Computed values

AgY₅ (space group P4/mmm), (101) surface, 13.6 Å film; BLYP; work function 1.96 eV
AgCu₂Y₃ (space group P4/mmm), (110) surface, 4.9 Å film; N12; work function 2.85 eV
Mo₂V₇W₂ (space group C2/m), (100) surface, 16.2 Å film; r²SCAN+SOC; work function 3.45 eV
YCuPb (space group P63mc), (10-10) surface, 15.8 Å film; r²SCAN+rVV10; work function 4.45 eV
Bi2Te3-type In₂Te₃, 2D slab, 2 layers; LDA; work function 5.53 eV
Bi₂SbTe (space group R3̄m), (101̄0) surface, 6.6 Å film; PBEsol; work function 4.45 eV
RhSiTi (space group Pnma), (100) surface, 12.4 Å film; rev-vdW-DF2; work function 3.61 eV
Mo₂Pd₃ (space group I4/mmm), (101) surface, 8.1 Å film; PBEsol; work function 4.62 eV
TaNbMoP3 (space group Cm), (010) surface, 8.2 Å film; HSE03+SOC; work function 4.24 eV
CoCr₃ (space group Cmcm), (001) surface, 4.0 Å film; r²SCAN (remark: doubtful); work function 4.62 eV
Co₅FeGa₄ (space group P4/mmm), (110) surface, 4.0 Å film; PBEsol; work function 4.80 eV
Mn₂Pd₃ (space group I4/mmm), (101) surface, 9.0 Å film; BLYP (remark: not the ground state); work function 3.54 eV
Al₃Pd₄Zr (space group R3̄m), (101̄0) surface, 6.3 Å film; rev-vdW-DF2; work function 4.07 eV
AsCo₂Te₂, substitutional Sn on the As site in a sheet, 1 in 7; mBEEF (remark: doubtful); work function 5.09 eV
HfPt3Pd4 (space group Immm), (010) surface, 6.0 Å film; PBEsol; work function 5.00 eV
Nb₅PdRu₆ (space group Immm), (010) surface, 10.1 Å film; HSEsol; work function 3.98 eV